DFT results

r²SCAN gives Pd8Pt2NbTa in C2/m, #12 a lattice constant a of 7.870 Å, a b of 7.950 Å, a cell length c of 6.179 Å, a theoretical density of 13.73 g cm⁻³, a mean NN distance of 2.734 Å and an angle β between the conventional lattice vectors a and c of 108.6 degrees.
GGA-PBEsol gives Zn4CdSe4Te in Cm, #8 a lattice constant a of 13.64 Å, a b of 4.101 Å, a cell length c of 10.07 Å, a theoretical density of 5.545 g cm⁻³, a mean NN distance of 2.473 Å and an angle β between the conventional lattice vectors a and c of 119.6 degrees.